Simulation summary

1. BaSr3Cl4I4 (space group I4mm): DD-r²SCANH calculated smallest valence-to-conduction band gap at the same k-point 5.178 eV
2. ScGaAl2N4 (space group P3m1): r²SCAN0 calculated smallest valence-to-conduction band gap at the same k-point 5.334 eV
3. CaGa2As2O7 (space group R32): RS-DDH calculated smallest valence-to-conduction band gap at the same k-point 6.745 eV
4. Ba2AgP (space group R3m): DFT-HSE06 calculated smallest valence-to-conduction band gap at the same k-point 1.470 eV
5. CsRbLi2I4 (space group Imm2), +2% biaxial strain in the (100) plane: DFT (LDA) calculated smallest valence-to-conduction band gap at the same k-point 3.417 eV
6. RbAu3S2 (space group P-3m1), on the lattice of CsAu3S2: B1WC calculated smallest valence-to-conduction band gap at the same k-point 3.368 eV
7. Rb2NaRhF6 (space group Fm-3m), on the lattice of K2NaRhF6: HSE06@PBE calculated smallest valence-to-conduction band gap at the same k-point 4.443 eV
8. TlMgGaI2Br4 (space group C2): DD-r²SCANH calculated smallest valence-to-conduction band gap at the same k-point 3.777 eV